First-principles data

According to harmonic transition-state theory on rev-vdW-DF2, the surface step CH₂CHCH* + O* → CHCHCH* + OH* on the (111) face of platinum (remark: this method missed its lab check on barriers) has a log10(k_f/s⁻¹) at 200 °C, per site at unit coverages of 0.9, a log10(k_f/s⁻¹) at 300 °C, per site at unit coverages of 3.1, a log10(k_f/s⁻¹) at 400 °C, per site at unit coverages of 4.6 and a log10 of the backward rate constant in site⁻¹ s⁻¹ at 300 °C and unit coverages of 4.2. At the r²SCAN+rVV10//rev-vdW-DF2 level, HCOO adsorbed on Ir(111) precovered with 1.2 (EtCp) per nm² (1.61 nm² cell) (remark: the same calculation in rev-vdW-DF2 missed its lab check on clean surfaces) shows a formation energy w.r.t. H₂O(g) + CH₄(g) + H₂(g) of 1.06 eV. At the r²SCAN+rVV10 level, the reaction Mg(NH2)* + F* → Mg vacancy + MgF(NH2)(g) at a top Mg atom (originally bonded to 5 F) on MgF2(110) (1.58 nm² cell) (remark: not checked against measurements; a state may be metastable) shows an energy required for desorption of the etch product of 5.69 eV. According to ωB97X-D3(BJ), the product complex of the gas-phase ligand exchange In(C2H5)(CH3)2 + Zn(C2H5)2 → In(C2H5)2(CH3) + Zn(C2H5)(CH3) (singlet) has an In–C distance (bond broken in the reaction) of 2.76 angstrom, a bond order (Mayer) of the In–C bond broken on going from reactants to products of 0.11, a Zn–C distance (bond broken in the reaction) of 2.93 angstrom, a bond order (Mayer) of the Zn–C bond broken on going from reactants to products of 0.06, a r_In–C (bond formed during the reaction) of 2.19 angstrom and a Mayer bond order of the In–C bond formed in the reaction of 0.93. At the transition-state theory on r²SCAN+rVV10 level, a single Ag atom adsorbed at an A-type, square-microfaceted step of Re(0001) (remark: this method missed its lab check on barriers; only a scale, as the barrier is under 3 kT) shows a terrace hopping rate per path at 250 °C of 1.2e+11 s⁻¹ and a terrace hopping rate per path at 400 °C of 2e+11 s⁻¹. According to r²SCAN ΔSCF on r²SCAN+rVV10 geometries, a Zr atom (bonded to 4 N) of intact adsorbed Zr(NMe2)4 on clean (110) surface of tungsten (surface coverage 0.88 nm⁻²) (remark: not checked against measurements; at best metastable, as a reacted form is lower; less sure for a transition metal in a compound) has a core-level Zr 3d5/2 binding-energy shift (relative to Zr bonded to 4 N in gaseous Zr(NMe2)4, after adding the adsorbate-free surface's work function) of -0.55 eV, an initial-state part of the Zr 3d5/2 shift (relative to Zr bonded to 4 N in gaseous Zr(NMe2)4, after adding the adsorbate-free surface's work function) of 2.06 eV and a final-state (screening) part of the Zr 3d5/2 shift (relative to Zr bonded to 4 N in gaseous Zr(NMe2)4, after adding the adsorbate-free surface's work function) of -2.61 eV. According to HSE06, the complex formed by a substitutional Au dopant and a substitutional Sb dopant (Au_Si–Sb_Si) in diamond cubic silicon (No. 227) (charge -1, spin 1/2, about Cs symmetry, nucleus: Si with 3 Si at 2.32 to 2.33 Å and 1 Au at 2.35 Å, 2.35 Å from the atom with the most spin) (remark: rough, as it's sensitive to the k-mesh; the isotropic part lacks core polarization) has an A_iso(²⁹Si) of 20.8 MHz and a ²⁹Si dipolar hyperfine coupling T (A∥ = a_iso + 2T) of 0.49 MHz. According to RPBE, a single Co atom adsorbed on the Cu(100) surface at 1/4 ML S coverage (remark: not checked against measurements; the added element's arrangement is assumed) has a hopping barrier along the easiest diffusion direction of 1.012 eV. At the rev-vdW-DF2 level, the SiF adsorbate on a tetragonal WSi₂(112) slab with Si termination and a pre-existing Si adlayer of 16.9 atoms/nm² (slab cell with a surface area of 1.24 nm²) (remark: this method missed its lab check on clean surfaces; the surface itself rearranges; the layer rearranges into a lower form than its reference) shows a formation energy w.r.t. HF(g) + SiH₄(g) + H₂(g) of -1.98 eV and a change in adsorption energy relative to the clean surface (positive = weaker binding) of -0.69 eV. At the r²SCAN+rVV10 level, GaMe3 adsorbed on β-Si3N4(0001) with 6.0 Cl and 6.0 NH per nm² (molecular adsorption, coverage 0.67 nm⁻²) (remark: at best metastable, as a reacted form is lower in r2SCAN+rVV10) shows a minimum non-bonding separation of adsorbate Ga from surface Cl of 3.73 angstrom. According to r²SCAN+rVV10, one H2O molecule in glassy GeSe₂ (transition state with closest guest–host pair H···Se at 2.55 Å, in one cell's bottleneck centred 2.38 Å from the nearest atom of the glass without the guest) (remark: a learned potential made the glass) has a harmonic vibrational frequency of the guest's highest mode with the glass atoms frozen of 3770 cm^-1, a 2nd highest harmonic frequency of the guest (host atoms fixed) of 3680 cm^-1, a harmonic wavenumber ν̃ of the 3rd highest guest mode in a rigid glass matrix of 1600 cm^-1, a harmonic vibrational frequency of the guest's 4th highest mode with the glass atoms frozen of 360 cm^-1, a harmonic vibrational frequency of the guest's 5th highest mode with the glass atoms frozen of 230 cm^-1 and a harmonic vibrational frequency of the guest's 6th highest mode with the glass atoms frozen of 200 cm^-1. According to PBEsol ΔSCF on r²SCAN+rVV10 geometries, a Cl atom (in Cl2OV; bonded to V) of the adsorbed product of the step O-H* + VOCl3 → O-VOCl2* + HCl on hydroxylated m-HfO₂(1̄11) with terminal and bridging OH coverages of 2.3 and 2.3 nm⁻² (surface coverage 0.76 nm⁻²) (remark: not checked against measurements; the product may have lower forms) has a Cl 2p3/2 core-electron binding energy shift (ΔCEBE) relative to Cl bound to V in an isolated VOCl₃ molecule of -2.72 eV.